compound  case  method  remark  infrared band strength per cell, summed over the two in-plane axes [km/mol]
alpha-cristobalite SiO2 (101) surface carrying 4.9 × 10¹⁴ single silanols/cm²  band of the O-H stretch of weakly hydrogen-bonded OH bonded to Si (the highest in wavenumber of 3 such; 2 modes per cell) at the reacting site after the step Hf-O-H* + ZrCl4 → Hf-O-ZrCl3* + HCl (earlier: HfCl4 binds at O-H and loses Cl as HCl, then H2O replaces the grafted group's Cl with OH, releasing HCl (three times)), 1.6 nm² cell  PBEsol  not checked against measurements; the product may have lower forms; rough, from few k-points  530